First-principles data

Si: the Si(001) surface with 1 P and 2 H added, and 2 Si removed, structure 6c5f7c
functional: r2SCAN meta-GGA
energy difference ΔE with respect to the starting configuration: 0.01 eV